Calculations on a C atom (in C6H6N; bonded to H and 2 C, and to Y of the surface; one of 2 alike) of the adsorbed product of the step OH* + aniline → NHPh* + H2O on hydroxylated bixbyite Y2O3(111), with 3.1 bridging OH per nm² (coverage 0.52 per nm²) with PBEsol ΔSCF on r²SCAN+rVV10 geometries (remark: not checked against measurements; the product may have lower forms) yield a core-level C 1s binding-energy shift (relative to C bonded to H and 2 C in gaseous aniline, C-C 1.39 to 1.40 Å) of -1.57 eV.
With r²SCAN+rVV10//rev-vdW-DF2, we obtain for Al(CH₃)₂_ad on the Al₃Sc(111) facet terminated by both Al and Sc and already bearing Br adatoms at an areal density of 8.6 nm⁻² (1.16 nm² cell) (remark: the same calculation in rev-vdW-DF2 missed its lab check on clean surfaces; the layer rearranges into a higher form than its reference, and a lower one may exist; an adsorbed state may be short-lived; it binds differently on the clean surface) a change in adsorption energy relative to the clean surface (positive = weaker binding) of 0.42 eV.
Calculations on an O atom (bonded to 3 In; 2.75 Å from the defect) at interstitial H (charge +1; as a hydroxyl; nearest metals Zn at 2.3 Å, In at 2.5 Å, In at 2.5 Å, In at 2.7 Å and In at 2.8 Å) in amorphous ternary oxide containing indium and zinc in a mole ratio of 1 to 3 with r2SCAN (remark: not checked against measurements; a learned potential made the glass; without the cell's charged background, about 0.2 eV higher per unit of positive charge; with the core hole its sign may differ) yield an initial-state O 1s core-level binding energy shift relative to the O average in the defect-free film of -0.20 eV and an O 1s binding energy shift in the initial-state approximation, relative to the same atom without the defect of 0.12 eV.
Calculations on tantalum atoms randomly occupying titanium lattice sites in titanium disilicide (TiSi₂) (Fddd) (11.9 per 100 lattice sites, or 36% of the Ti sites) with r²SCAN on PBEsol geometries yield an approximate percentage of the projected density of states at EF on Ti atoms of 55 %, an approximate percentage of the projected density of states at EF on Si atoms of 18 % and an approximate percentage of the projected density of states at EF on Ta atoms of 27 %.